| crystal | symmetry | system | functional | result | experiment |
|---|---|---|---|---|---|
| Os2SbP7 | P1 | - | r²SCAN+rVV10 | formation energy -0.11 eV per atom | - |
| PtRhSe2ICl | P-1 | - | rev-vdW-DF2 | formation energy -0.41 eV per atom | - |
| GaAlSe3 (gallium aluminum selenide) | R3m | - | r²SCAN+rVV10 | net magnetic moment 0.00 μB per atom | - |
| La4RhTe3 (lanthanum rhodium telluride) | Pm-3m | - | r²SCAN+rVV10 | bulk modulus 64 GPa | - |
| intermetallic Pd15CuBeBi7 | P1 | - | r2SCAN meta-GGA | shear modulus 20 GPa; Young's modulus 55 GPa | - |
| rhombohedral Sb2Te3 | R-3m | - | HSE06 hybrid DFT | calculated least direct gap 0.43 eV | - |
| InAlSi2Se4S2 | P1 | - | HSE06 hybrid DFT | calculated least direct gap 3.40 eV | - |
| AuB6N4 | P-3 | - | r2SCAN meta-GGA | formation energy -0.88 eV per atom | - |
| La2O3 | P21/m | - | r2SCAN meta-GGA | mean surface energy of the equilibrium shape 0.49 J/m²; share of the equilibrium shape on its main form of face 52 %; flatness of the equilibrium shape 2.45; elongation of the equilibrium shape 1.05; sphericity of the equilibrium shape 0.76; formation energy of a 5 nm particle -3.494 eV per atom | - |
| BiTa3Te5 (bismuth tantalum telluride) | Cm | - | r²SCAN+D4 | shear modulus 22 GPa; Young's modulus 56 GPa | - |
| intermetallic Ti6Ru7Be | R-3 | (21-31) face | r2SCAN meta-GGA | surface energy 3.24 J/m² | - |
| NbIr | Pmma | - | r2SCAN meta-GGA | density 14.85 g/cm³; energy above competing phases 32 meV/atom; cohesive energy 7.34 eV/atom; states at Fermi level 0.89 per eV per atom | NbIr (L1_0, P4/mmm): density 15.2 g/cm³ |